Calculated properties

- hP12-tungsten diboride, neutral V_B, Wyck. 2b, frac. coords. 0 0 0.25, B-rich environment: r²SCAN formation energy -0.74 eV
- PSe2 (space group C2/m): r2SCAN+rVV10 exfoliation energy 18.3 meV/Å², exfoliation energy 86 meV/atom, exfoliation energy without relaxing the layer 22.4 meV/Å², layer ionisation energy 4.90 eV